## ScGaAl2O6 (C2/c), at 300 K
r²SCAN results
lattice thermal conductivity κL of an individual 100 nm crystallite along the a axis: 4.5 W m⁻¹ K⁻¹
b-axis lattice thermal conductivity of a single 100 nm grain: 4.4 W m⁻¹ K⁻¹
grain-interior phonon thermal conductivity parallel to c at 100 nm grain size: 7.1 W m⁻¹ K⁻¹

## MgFeP2O7 (P-1)
r2SCAN+U results
phonon free energy at 50 K: 93 meV atom⁻¹
phonon free energy at 100 K: 92 meV atom⁻¹
phonon free energy at 200 K: 85 meV atom⁻¹
phonon free energy at 298 K: 72 meV atom⁻¹
phonon free energy at 600 K: 1 meV atom⁻¹
phonon free energy at 1000 K: -145 meV atom⁻¹

## Bi2Ca4Te (I-42d, No. 122)
r2SCAN and r2SCAN+rVV10 results
highest LO frequency of the IR-active modes: 200 cm^-1

## RuSbTa (F-43m, No. 216)
r²SCAN results
one-dimensional rms displacement of Ta atoms at 0 K: 0.027 angstrom
one-dimensional rms displacement of Ru atoms at 0 K: 0.031 angstrom
one-dimensional rms displacement of Sb atoms at 0 K: 0.031 angstrom

## Ca6O8Ti (Fm-3m, No. 225)
r²SCAN results
centroid of the Ca-projected phonon DOS: 239 cm^-1
centroid of the Ti-projected phonon DOS: 300 cm^-1
centroid of the O-projected phonon DOS: 386 cm^-1

## ClF5GeO2 (C222_1, No. 20)
HSE06 results
ε∞: 2.27
optical index n: 1.51
Δn: 0.106
reflectivity below the band gap: 0.041
αel: 8.42 Å³ per formula unit

## B5F3O7Pb (Cmc2_1, No. 36)
r²SCAN results
powder SHG coefficient: 1.35 pm/V
maximum second-order NLO coefficient d for co-polarized fundamental and SH waves: 2.08 pm/V
Miller's rule coefficient Δ: 0.307 pm/V

## AlHo2Si2 (Immm, No. 71)
r²SCAN results
critical temperature Tc (Coulomb pseudopotential μ* = 0.10, 4f moments excluded): 0.65 K
critical temperature Tc (Coulomb pseudopotential μ* = 0.16, 4f moments excluded): 0.00 K